Simulation summary

DFT-r2SCAN run on tetragonal Ti2AgAu (P4mm) finished: shear modulus G = 62.1 GPa, Young's modulus (Y) = 163 GPa, Poisson ratio (ν) = 0.31, theoretical density = 9.89 g cm⁻³, bulk modulus B = 142 GPa, universal anisotropy index (5G_V/GR + KV/KR − 6) = 1.5
DFT-r2SCAN run on Ti5FeIr4 (P4/mmm) finished: shear modulus G = 87.6 GPa, Young's modulus (Y) = 231 GPa, Poisson ratio (ν) = 0.32, theoretical density = 12.1 g cm⁻³, bulk modulus B = 211 GPa, universal anisotropy index (5G_V/GR + KV/KR − 6) = 0.16
r2SCAN+rVV10 run on 4H-tin diselenide (P6_3mc) finished: shear modulus G = 20.4 GPa, Young's modulus (Y) = 50.5 GPa, Poisson ratio (ν) = 0.24, theoretical density = 5.82 g cm⁻³, bulk modulus B = 24.8 GPa, universal anisotropy index (5G_V/GR + KV/KR − 6) = 3.7 [experimental value: SnSe2 (trigonal, P-3m1): density 6.01 g/cm³]
r2SCAN+rVV10 run on orthorhombic Ba2Pd2Bi (Immm) finished: shear modulus G = 19.5 GPa, Young's modulus (Y) = 52.1 GPa, Poisson ratio (ν) = 0.34, theoretical density = 8.20 g cm⁻³, bulk modulus B = 52.3 GPa, universal anisotropy index (5G_V/GR + KV/KR − 6) = 0.48